Simulation summary

Task: estimate the r2SCAN molecular dynamics result for the recoil ejection of Si from the surface of α-cristobalite SiO2(101) with 4.9 Si–H groups/nm² (kick along the outward normal to the Si atom, which has 4 Si-O bonds to the surface and lies 2.36 Å below the highest atom, 1.63 nm² cell at 0 K) (remark: not checked against measurements; it passes close to another atom; from the kinematics of one elastic head-on hit from behind, so not a sputtering threshold).
Answer: minimum incident He ion energy to reach the recoil threshold 67.8 eV, minimum incident Ne ion energy to reach the recoil threshold 30.4 eV, minimum incident Ar ion energy to reach the recoil threshold 30.5 eV, minimum incident Kr ion energy to reach the recoil threshold 39.4 eV, minimum incident Xe ion energy to reach the recoil threshold 51.0 eV and minimum electron kinetic energy needed to reach the recoil threshold 294 keV

Task: estimate the r2SCAN molecular dynamics result for the recoil ejection of Mo from the surface of monolayer MoS2 with O substituting for S at 0.7 per nm² (kick along the outward normal to the Mo atom, which has 5 Mo-S and 1 Mo-O bonds to the surface and lies 1.63 Å below the highest atom, 1.40 nm² cell at 0 K) (remark: not checked against measurements; it probably has to squeeze past another atom; from the kinematics of one elastic head-on hit from behind, so not a sputtering threshold).
Answer: minimum incident He ion energy to reach the recoil threshold 142 eV, minimum incident Ne ion energy to reach the recoil threshold 38.0 eV, minimum incident Ar ion energy to reach the recoil threshold 26.3 eV, minimum incident Kr ion energy to reach the recoil threshold 21.9 eV, minimum incident Xe ion energy to reach the recoil threshold 22.4 eV and minimum electron kinetic energy needed to reach the recoil threshold 601 keV

Q: What does r2SCAN molecular dynamics give for the recoil ejection of Hf from the surface of initially bare amorphous HfO2, then modified (O replaced by 2 Cl: 0.8 per nm²) (kick along the outward normal to the Hf atom, which has 5 Hf-O and 1 Hf-Cl bonds to the surface and lies 1.50 Å below the highest atom, 1.19 nm² cell at 0 K) (remark: not checked against measurements; may be off, as the trajectory didn't conserve energy well; it passes close to another atom; a learned potential made the glass; from the kinematics of one elastic head-on hit from behind, so not a sputtering threshold)?
A: The minimum incident He ion energy to reach the recoil threshold is 217 eV, the minimum incident Ne ion energy to reach the recoil threshold is 51.0 eV, the minimum incident Ar ion energy to reach the recoil threshold is 31.2 eV, the minimum incident Kr ion energy to reach the recoil threshold is 21.4 eV, the minimum incident Xe ion energy to reach the recoil threshold is 19.1 eV and the minimum electron kinetic energy needed to reach the recoil threshold is 834 keV.

Q: What does r2SCAN molecular dynamics give for the recoil ejection of Cu from the surface of clean Cu(100) surface after addition of 7.9 Cl/nm² (kick along the outward normal to the Cu atom, which has 8 Cu-Cu and 2 Cu-Cl bonds to the surface and lies 1.66 Å below the highest atom, 1.01 nm² cell at 0 K) (remark: this method missed its lab check on differences between elements' cohesive energies; the fragment may still share charge with the slab where its flight was stopped; it passes close to another atom; from the kinematics of one elastic head-on hit from behind, so not a sputtering threshold)?
A: The minimum incident He ion energy to reach the recoil threshold is 27.7 eV, the minimum incident Ne ion energy to reach the recoil threshold is 8.43 eV, the minimum incident Ar ion energy to reach the recoil threshold is 6.51 eV, the minimum incident Kr ion energy to reach the recoil threshold is 6.29 eV, the minimum incident Xe ion energy to reach the recoil threshold is 7.02 eV and the minimum electron kinetic energy needed to reach the recoil threshold is 155 keV.

Q: What does r2SCAN molecular dynamics give for the recoil ejection of F from the surface of (0001)-oriented fluorinated α-Al2O3 with 5.1 terminal F per nm² and 5.1 bridging F per nm² (kick along the outward normal to the F atom, which has 3 F-Al bonds to the surface and lies 2.33 Å below the highest atom, 1.37 nm² cell at 0 K) (remark: not checked against measurements; from the kinematics of one elastic head-on hit from behind, so not a sputtering threshold)?
A: The minimum incident He ion energy to reach the recoil threshold is 25.2 eV, the minimum incident Ne ion energy to reach the recoil threshold is 14.5 eV, the minimum incident Ar ion energy to reach the recoil threshold is 16.6 eV, the minimum incident Kr ion energy to reach the recoil threshold is 24.0 eV, the minimum incident Xe ion energy to reach the recoil threshold is 32.8 eV and the minimum electron kinetic energy needed to reach the recoil threshold is 113 keV.

Task: estimate the r2SCAN molecular dynamics result for the recoil ejection of F from the surface of p(2×2)-reconstructed Ge(100) slab (initially adsorbate-free, tilted dimers) with F added at a surface density of 12.5 nm⁻² (kick along the outward normal to the F atom, which has 1 F-Ge bond to the surface and is outermost, 1.28 nm² cell at 0 K) (remark: this method missed its lab check on differences between elements' cohesive energies; from the kinematics of one elastic head-on hit from behind, so not a sputtering threshold).
Answer: minimum incident He ion energy to reach the recoil threshold 9.21 eV, minimum incident Ne ion energy to reach the recoil threshold 5.30 eV, minimum incident Ar ion energy to reach the recoil threshold 6.06 eV, minimum incident Kr ion energy to reach the recoil threshold 8.79 eV, minimum incident Xe ion energy to reach the recoil threshold 12.0 eV and minimum electron kinetic energy needed to reach the recoil threshold 44.0 keV

Task: estimate the r2SCAN molecular dynamics result for the recoil ejection of Si from the surface of Si(111)–OH (kick along the outward normal to the Si atom, which has 4 Si-Si bonds to the surface and lies 2.92 Å below the highest atom, 1.15 nm² cell at 0 K) (remark: this method missed its lab check on differences between elements' cohesive energies; it passes close to another atom; from the kinematics of one elastic head-on hit from behind, so not a sputtering threshold).
Answer: minimum incident He ion energy to reach the recoil threshold 30.4 eV, minimum incident Ne ion energy to reach the recoil threshold 13.6 eV, minimum incident Ar ion energy to reach the recoil threshold 13.7 eV, minimum incident Kr ion energy to reach the recoil threshold 17.6 eV, minimum incident Xe ion energy to reach the recoil threshold 22.8 eV and minimum electron kinetic energy needed to reach the recoil threshold 148 keV

Q: What does r2SCAN molecular dynamics give for the recoil ejection of O from the surface of pristine Cu2O(111) (kick along the outward normal to the O atom, which has 3 O-Cu bonds to the surface and lies 0.01 Å below the highest atom, 1.24 nm² cell at 0 K) (remark: not checked against measurements; from the kinematics of one elastic head-on hit from behind, so not a sputtering threshold)?
A: The minimum incident He ion energy to reach the recoil threshold is 10.9 eV, the minimum incident Ne ion energy to reach the recoil threshold is 7.10 eV, the minimum incident Ar ion energy to reach the recoil threshold is 8.58 eV, the minimum incident Kr ion energy to reach the recoil threshold is 13.0 eV, the minimum incident Xe ion energy to reach the recoil threshold is 18.1 eV and the minimum electron kinetic energy needed to reach the recoil threshold is 48.8 keV.